Simulation summary

We ran r2SCAN on a neutral vacancy on the vanadium sublattice (next to 6 Ga and 6 V) in V5Ga3 (space group I-4m2, No. 119) (simulation box of 32 atoms) and found that its density of states within about 0.4 eV of the Fermi energy is 0.701 states/eV per atom.
We ran r2SCAN on Ba2Ag3ZnAl4 (space group P-4m2, No. 115) and found that its density of states within about 0.4 eV of the Fermi energy is 0.557 states/eV per atom.
We ran PBEsol on a Sn-on-Si substitution (site 6 of 7) in Si7C3Ge4 (space group P1, No. 1) (1 of 14 replaced) and found that its density of states within about 0.4 eV of the Fermi energy is 0.104 states/eV per atom.
We ran LDA on As substituting for S (site 2 of 5) in NbW2S5Te (space group Cm) (20% As) and found that its density of states within about 0.4 eV of the Fermi energy is 0.522 states/eV per atom.
We ran LAK on a neutral Ru-on-Ir antisite (next to 12 Ir) in RuIr7 (space group Fm-3m, No. 225) (simulation box of 32 atoms) and found that its density of states within about 0.4 eV of the Fermi energy is 0.901 states/eV per atom.
When a Cu-on-Ag substitution (5-fold site) in Ba2Ag3GaAl4 (space group P-4m2, No. 115) (16.7% Cu-doped) is calculated with r2SCAN+D3(BJ)+SOC (remark: doubtful: the cells may differ in a second way, such as a distortion that only some of them made, so their differences needn't come from the stated change), the density of states within about 0.4 eV of the Fermi energy is 0.521 states/eV per atom.
We ran HSE06 on Au substituting for Li in Li2BaMg2Si2 (space group R-3m) (1 in 14) and found that its density of states within about 0.4 eV of the Fermi energy is 0.092 states/eV per atom.
We ran LDA on Y3ZnAl2 (space group P4/mmm, No. 123) and found that its density of states within about 0.4 eV of the Fermi energy is 0.611 states/eV per atom.
We ran GAM on a Br-on-Se substitution (next to 3 Ta) in a sheet of VTaCSe2 (12.5% Br-doped) and found that its density of states within about 0.4 eV of the Fermi energy is 0.315 states/eV per atom.
When Hf3TiPd2 (space group P4mm) is calculated with HSE06, the density of states within about 0.4 eV of the Fermi energy is 0.533 states/eV per atom.
We ran mTASK on YRhAuAg (space group Pmmm, No. 47) (remark: doubtful) and found that its density of states within about 0.4 eV of the Fermi energy is 0.187 states/eV per atom.
When Y4Nb2Ir8GaSi5 (space group Cmm2, No. 35) (distant dopant pair) is calculated with AM05, the density of states within about 0.4 eV of the Fermi energy is 0.569 states/eV per atom.
We ran rVV10 on Ni3C (space group R-3c) and found that its density of states within about 0.4 eV of the Fermi energy is 0.628 states/eV per atom.
We ran r2SCAN+SOC on Ag8SbAsP (space group C2) and found that its density of states within about 0.4 eV of the Fermi energy is 0.219 states/eV per atom.
We ran HSE06 on FePd2Se2 (space group Ibam, No. 72) and found that its density of states within about 0.4 eV of the Fermi energy is 0.329 states/eV per atom, its spin polarisation in the vicinity of the Fermi level is 19.20 % and its maximum atom-resolved spin moment is 2.845 μ_B.
When a neutral vacancy on the Co sublattice in CoPt3Cu2 (space group Pmm2, No. 25) (simulation box of 36 atoms) is calculated with PBEsol, the density of states within about 0.4 eV of the Fermi energy is 1.010 states/eV per atom, the spin polarisation in the vicinity of the Fermi level is -29.62 %, the M_tot per cell is 11.52 μ_B and the maximum atom-resolved spin moment is 1.849 μ_B.
We ran PBEsol on a Pb-on-Ga substitution in W3Ga (space group Pm-3n, No. 223) (1 of 8 replaced) and found that its density of states within about 0.4 eV of the Fermi energy is 0.411 states/eV per atom.
We ran TPSS on a Bi-on-W substitution in WMnFe4 (space group F-43m, No. 216) (1 of 4 replaced) and found that its density of states within about 0.4 eV of the Fermi energy is 0.875 states/eV per atom, its spin polarisation in the vicinity of the Fermi level is -17.05 %, its M_tot per cell is 44.17 μ_B and its maximum atom-resolved spin moment is 3.335 μ_B.
We ran optPBE-vdW on TaCuGa2 (space group P4/mmm) and found that its density of states within about 0.4 eV of the Fermi energy is 0.238 states/eV per atom.
We ran HSE06 on Zn substituting for Al (site 1 of 2) in TiCoAl (space group P63/mmc) (1 in 12) (remark: doubtful: the average over energy may be far from the value at the Fermi level itself, and can even change the other way) and found that its density of states within about 0.4 eV of the Fermi energy is 0.213 states/eV per atom.
When Cu3AsTe4 (space group Pmn2_1, No. 31) is calculated with r2SCAN+SOC, the density of states within about 0.4 eV of the Fermi energy is 0.385 states/eV per atom.
When Pt3Cu2Al3 (space group P4mm, No. 99) is calculated with r2SCAN+rVV10, the density of states within about 0.4 eV of the Fermi energy is 0.341 states/eV per atom.
When Hf15NbRh4Zn4 (space group I4mm) is calculated with PBEsol, the density of states within about 0.4 eV of the Fermi energy is 0.657 states/eV per atom.
When an Al-on-Ga substitution in CrPt6Ga (space group P4/mmm, No. 123) (1 of 4 replaced) is calculated with BEEF-vdW, the density of states within about 0.4 eV of the Fermi energy is 0.944 states/eV per atom, the spin polarisation in the vicinity of the Fermi level is 41.33 %, the M_tot per cell is 10.88 μ_B and the maximum atom-resolved spin moment is 2.866 μ_B.